At the DFT (PBEsol) level, the neutral hafnium vacancy (site 2 of 3) in Hf₅CN₄ [R3̄m] (periodic cell with 30 atoms) shows a density of states within about 0.4 eV of the Fermi level of 0.238 states/eV per atom.

At the PBE+D3(BJ) level, the neutral selenium vacancy (6-fold site) in Bi₃Se₄ [R3̄m] (periodic cell with 28 atoms) (remark: doubtful) shows a density of states within about 0.4 eV of the Fermi level of 0.130 states/eV per atom.

According to rSCAN, fcc Tc has a density of states within about 0.4 eV of the Fermi level of 1.026 states/eV per atom, a Drude plasma energy (mean over directions) of 10.70 eV and a resistivity times mean free path, ρλ (mean over directions) of 3.485 10⁻¹⁶ Ω m².

According to DFT (PBEsol), TiNbMoSi₆ [P2] has a density of states within about 0.4 eV of the Fermi level of 0.329 states/eV per atom.

According to DFT (PBE), an iron dopant on a nickel site in LuNi₂B₂C [I4/mmm] (with 25% iron) has a density of states within about 0.4 eV of the Fermi level of 0.281 states/eV per atom.

According to DFT (PBEsol), Pt2SiGe [Pmc21] has a density of states within about 0.4 eV of the Fermi level of 0.251 states/eV per atom and an energy of mixing from PtSi and PtGe in the Pnma structure of 14.37 meV/atom.

According to r2SCAN meta-GGA, O substituting for P (site 2 of 2) in Nb4AsP3 [C2] (8.33% O) has a density of states within about 0.4 eV of the Fermi level of 0.272 states/eV per atom.

At the optB86b-vdW level, VWN₂ [Imm2] shows a density of states within about 0.4 eV of the Fermi level of 0.501 states/eV per atom.